| crystal | symmetry | expt. | theory | result |
|---|---|---|---|---|
| Zr2TaTe6 | C2/m | - | vdW-DF-cx | ρ_calc 7.51 g/cm3; signed distance to the hull of all other phases (positive above) 27 meV atom⁻¹; total DOS at the Fermi energy 0.45 per eV per atom |
| Sr16RuV7O32 (strontium ruthenium vanadium oxide) | C2/m | - | r2SCAN+U | ρ_calc 5.29 g/cm3; signed distance to the hull of all other phases (positive above) 41 meV atom⁻¹ |
| TiNiSi-type TiPtGe | - | - | r2SCAN | ρ_calc 11.22 g/cm3; signed distance to the hull of all other phases (positive above) 131 meV atom⁻¹; E_coh 5.59 eV atom⁻¹; total DOS at the Fermi energy 0.12 per eV per atom |
| Li-Ba-Zn compound LiBa2Zn16 | R3m | - | r2SCAN+rVV10 | ρ_calc 6.72 g/cm3; signed distance to the hull of all other phases (positive above) 71 meV atom⁻¹; E_coh 1.90 eV atom⁻¹; total DOS at the Fermi energy 0.40 per eV per atom |
| GeSi2Se6 | C2/c | - | r2SCAN+rVV10 | ρ_calc 4.28 g/cm3; signed distance to the hull of all other phases (positive above) 54 meV atom⁻¹; E_coh 3.70 eV atom⁻¹ |
| MnPt2Se6 | C2/m | - | r2SCAN+rVV10 | ρ_calc 8.02 g/cm3; signed distance to the hull of all other phases (positive above) 17 meV atom⁻¹; E_coh 4.05 eV atom⁻¹; total DOS at the Fermi energy 0.18 per eV per atom |
| Ta2Cr2C3 | R-3m | - | PBEsol | ρ_calc 11.29 g/cm3; signed distance to the hull of all other phases (positive above) 92 meV atom⁻¹; total DOS at the Fermi energy 0.49 per eV per atom |
| ordered CuAlTe1.5Se0.5 | C2 | - | r2SCAN | ρ_calc 5.16 g/cm3; signed distance to the hull of all other phases (positive above) 14 meV atom⁻¹; E_coh 3.53 eV atom⁻¹ |
| Al2GeTe | P-4m2 | - | r2SCAN | ρ_calc 3.95 g/cm3; signed distance to the hull of all other phases (positive above) 7 meV atom⁻¹; E_coh 3.60 eV atom⁻¹ |
| Ti6SiN4 | Cmcm | - | r2SCAN | ρ_calc 5.05 g/cm3; signed distance to the hull of all other phases (positive above) 35 meV atom⁻¹; E_coh 6.34 eV atom⁻¹; total DOS at the Fermi energy 0.54 per eV per atom |
| Y4BeBr5 (yttrium beryllium bromide) | C2/m | - | r2SCAN | ρ_calc 4.44 g/cm3; signed distance to the hull of all other phases (positive above) 2 meV atom⁻¹; E_coh 4.18 eV atom⁻¹; total DOS at the Fermi energy 0.30 per eV per atom |
| La2Al3 | Cmce | - | r2SCAN | ρ_calc 4.65 g/cm3; signed distance to the hull of all other phases (positive above) 40 meV atom⁻¹; E_coh 4.20 eV atom⁻¹; total DOS at the Fermi energy 0.69 per eV per atom |
| Ca4FeNi2C5 (calcium iron nickel carbide) | C2/m | - | r2SCAN+rVV10 | ρ_calc 3.46 g/cm3; signed distance to the hull of all other phases (positive above) 30 meV atom⁻¹; E_coh 5.39 eV atom⁻¹ |
| V2B3 (vanadium boride) | Cmcm | - | r2SCAN+rVV10 | ρ_calc 5.44 g/cm3; signed distance to the hull of all other phases (positive above) 2 meV atom⁻¹; E_coh 6.62 eV atom⁻¹; total DOS at the Fermi energy 0.38 per eV per atom |
| Ta3GaC (tantalum gallium carbide) | Cmcm | - | r2SCAN | ρ_calc 14.23 g/cm3; E_coh 7.42 eV atom⁻¹; total DOS at the Fermi energy 0.382 per eV per atom |
| W2B (tungsten boride) | I4/mcm | density 17.13 g/cm³ (X-ray density) | r2SCAN | ρ_calc 17.09 g/cm3; signed distance to the hull of all other phases (positive above) -13 meV atom⁻¹; E_coh 7.64 eV atom⁻¹; total DOS at the Fermi energy 0.54 per eV per atom |
| Hf3CuO (hafnium copper oxide) | Cmcm | - | r2SCAN+rVV10 | ρ_calc 13.10 g/cm3; signed distance to the hull of all other phases (positive above) 17 meV atom⁻¹; E_coh 6.65 eV atom⁻¹; total DOS at the Fermi energy 0.76 per eV per atom |
| SrPd2Zn9 | I41/amd | - | r2SCAN | ρ_calc 7.58 g/cm3; signed distance to the hull of all other phases (positive above) 6 meV atom⁻¹; E_coh 2.30 eV atom⁻¹; total DOS at the Fermi energy 0.49 per eV per atom |
| LiCu3S3 (lithium copper sulfide) | R-3 | - | r2SCAN | ρ_calc 4.27 g/cm3; signed distance to the hull of all other phases (positive above) 39 meV atom⁻¹; E_coh 3.67 eV atom⁻¹; total DOS at the Fermi energy 0.79 per eV per atom |
| Y2GeO2 | I4/mmm | - | r2SCAN | ρ_calc 4.96 g/cm3; signed distance to the hull of all other phases (positive above) 188 meV atom⁻¹; E_coh 6.23 eV atom⁻¹; total DOS at the Fermi energy 0.34 per eV per atom |
| SrLaZnRuO6 | Pc | - | r2SCAN | ρ_calc 6.56 g/cm3; signed distance to the hull of all other phases (positive above) -12 meV atom⁻¹; E_coh 5.44 eV atom⁻¹ |
| Mn31AuN32 (manganese gold nitride) | I4/mmm | - | r2SCAN | ρ_calc 6.53 g/cm3; E_coh 4.51 eV atom⁻¹; total DOS at the Fermi energy 0.326 per eV per atom |
| Sc3Pt2 | P-3m1 | - | r2SCAN | ρ_calc 8.59 g/cm3; signed distance to the hull of all other phases (positive above) 0 meV atom⁻¹; E_coh 5.85 eV atom⁻¹; total DOS at the Fermi energy 0.50 per eV per atom |
| Mn-Cd-Bi compound MnCdBi | P4/nmm | - | r2SCAN | ρ_calc 8.77 g/cm3; E_coh 2.18 eV atom⁻¹; total DOS at the Fermi energy 0.45 per eV per atom |
| ordered Ga0.5Al0.5Cl2 | Pnna | - | r2SCAN+rVV10 | ρ_calc 2.52 g/cm3; signed distance to the hull of all other phases (positive above) 30 meV atom⁻¹; E_coh 3.53 eV atom⁻¹ |
| Ge3As2P | C2/m | - | rev-vdW-DF2 | ρ_calc 4.83 g/cm3; signed distance to the hull of all other phases (positive above) 4 meV atom⁻¹ |
| HfTa2N4 (hafnium tantalum nitride) | C2/m | - | r2SCAN | ρ_calc 11.68 g/cm3; signed distance to the hull of all other phases (positive above) 60 meV atom⁻¹; E_coh 7.35 eV atom⁻¹; total DOS at the Fermi energy 0.34 per eV per atom |
| Hg2GeSiP4 | I-4 | - | r2SCAN+rVV10 | ρ_calc 6.04 g/cm3; signed distance to the hull of all other phases (positive above) 8 meV atom⁻¹; E_coh 3.13 eV atom⁻¹ |
| Ca7Cu16MoS16 (calcium copper molybdenum sulfide) | C2/m | - | r2SCAN | ρ_calc 4.67 g/cm3; signed distance to the hull of all other phases (positive above) 92 meV atom⁻¹; E_coh 4.20 eV atom⁻¹ |
| Pd-Ga compound PdGa | P213 | - | r2SCAN | ρ_calc 9.89 g/cm3; signed distance to the hull of all other phases (positive above) -75 meV atom⁻¹; E_coh 4.12 eV atom⁻¹; total DOS at the Fermi energy 0.26 per eV per atom |
| Mg3Zr3N (magnesium zirconium nitride) | Fd-3m | - | r2SCAN+rVV10 | ρ_calc 4.62 g/cm3; signed distance to the hull of all other phases (positive above) 97 meV atom⁻¹; E_coh 4.55 eV atom⁻¹; total DOS at the Fermi energy 0.68 per eV per atom |
| CdPo | F-43m | density 7.2 g/cm³ (sphalerite) | r2SCAN | ρ_calc 6.93 g/cm3; signed distance to the hull of all other phases (positive above) -220 meV atom⁻¹; E_coh 1.99 eV atom⁻¹ |